Calculated properties

crystal & space group & case & method & remark & result \\
\hline
Pt$_{3}$Sc$_{4}$Ge & #25 & - & PBEsol & - & DOS near E$_{F}$ (about ±0.4 eV) 0.672 states/eV per atom \\
Zr2TiRh3 & Immm & neutral Zr interstitial, 36-atom cell & HSE12s & - & DOS near E$_{F}$ (about ±0.4 eV) 0.431 states/eV per atom \\
Bi$_{2}$Pd$_{4}$Sr & #140 & gold dopant on a palladium site, 12.5% Au-doped & r2SCAN+SOC & - & DOS near E$_{F}$ (about ±0.4 eV) 0.485 states/eV per atom \\
Nb$_{2}$TiAs & #1 & neutral niobium on the arsenic site, 32-site supercell & r2SCAN & - & DOS near E$_{F}$ (about ±0.4 eV) 0.793 states/eV per atom \\
Cu$_{2}$Ir$_{7}$Y$_{2}$La & #12 & calcium dopant on an yttrium site, 1 out of 6 & BEEF-vdW & - & DOS near E$_{F}$ (about ±0.4 eV) 0.739 states/eV per atom \\
ordered YCuGe$_{0.5}$Sn$_{0.5}$ & #156 & neutral yttrium monovacancy (site 1 of 2), 24-site supercell & PBEsol & - & DOS near E$_{F}$ (about ±0.4 eV) 0.387 states/eV per atom \\
NiHf$_{2}$Si$_{3}$ & #69 & neutral nickel monovacancy, 36-site supercell & r2SCAN+rVV10 & - & DOS near E$_{F}$ (about ±0.4 eV) 0.249 states/eV per atom \\
In$_{2}$Ti$_{2}$N & #166 & - & r2SCAN+D3(BJ)-ATM & - & DOS near E$_{F}$ (about ±0.4 eV) 0.509 states/eV per atom \\
TlPdF3 & Pm-3m & Hg substituting for Tl, 1 in 8 & PBEsol & - & DOS near E$_{F}$ (about ±0.4 eV) 0.312 states/eV per atom \\
In$_{5}$Pt & #12 & thallium dopant on an indium site (site 3 of 4), 1 out of 20 & PBEsol & doubtful & DOS near E$_{F}$ (about ±0.4 eV) 0.264 states/eV per atom \\
PtMgBa$_{2}$O$_{6}$ & #225 & - & mBEEF & - & DOS near E$_{F}$ (about ±0.4 eV) 0.647 states/eV per atom \\
CuCoTi$_{2}$ & #225 & nickel dopant on a copper site, 1 out of 8 & SG4 & - & DOS near E$_{F}$ (about ±0.4 eV) 1.198 states/eV per atom \\
In$_{3}$Ni$_{2}$ & #164 & molybdenum dopant on a nickel site, 1 out of 12 & PBEsol & - & DOS near E$_{F}$ (about ±0.4 eV) 0.452 states/eV per atom \\
ordered Hf$_{0.5}$Zr$_{0.5}$Ir$_{3}$ & #123 & titanium dopant on a zirconium site, 1 out of 4 & PBEsol & - & DOS near E$_{F}$ (about ±0.4 eV) 0.728 states/eV per atom \\
La2BiO2 & I4/mmm & - & vdW-DF-cx & - & DOS near E$_{F}$ (about ±0.4 eV) 0.166 states/eV per atom \\
Cu$_{4}$AuLa$_{2}$Si$_{3}$ & #21 & gallium dopant on a silicon site (4-fold site), 1 out of 9 & PBEsol & - & DOS near E$_{F}$ (about ±0.4 eV) 0.457 states/eV per atom \\
NiAuCu2Zn4 & R-3m & neutral Au vacancy, 32-atom cell & r2SCAN & - & DOS near E$_{F}$ (about ±0.4 eV) 0.291 states/eV per atom \\
MoSi3C4 & Pmm2 & neutral Si vacancy (site 2 of 2), 32-atom cell & HSE12s & - & DOS near E$_{F}$ (about ±0.4 eV) 0.289 states/eV per atom \\
NiNbTa & #69 & neutral tantalum monovacancy, 36-site supercell & PBEsol & - & DOS near E$_{F}$ (about ±0.4 eV) 1.000 states/eV per atom \\
SnNiTi$_{10}$Sb$_{4}$ & #5 & neutral titanium monovacancy (6-fold site), 32-site supercell & HSE06 & - & DOS near E$_{F}$ (about ±0.4 eV) 0.684 states/eV per atom \\
Sc5Si3 & P63/mcm & Bi substituting for Sc (8-fold site), 10% Bi & HSE12s & - & DOS near E$_{F}$ (about ±0.4 eV) 0.489 states/eV per atom \\
InAu$_{2}$La$_{3}$Mg$_{3}$ & #157 & - & vdW-DF3-opt2 & - & DOS near E$_{F}$ (about ±0.4 eV) 0.778 states/eV per atom \\
Al$_{3}$Pd$_{2}$Co & #123 & ruthenium dopant on a cobalt site, 1 out of 4 & HSE06 & doubtful: it relaxed to a cell whose proportions differ from the given one's by over 8% & DOS near E$_{F}$ (about ±0.4 eV) 0.250 states/eV per atom; spin polarization ratio near the Fermi energy 13.84 %; net spin magnetic moment per cell 4.342 Bohr magnetons; maximum local spin moment 1.599 Bohr magnetons \\
Nb$_{2}$Ti$_{3}$C$_{2}$N$_{3}$ & #139 & phosphorus dopant on a nitrogen site (next to 2 Nb and 4 Ti), 1 out of 15 & vdW-DF2 & - & DOS near E$_{F}$ (about ±0.4 eV) 0.405 states/eV per atom \\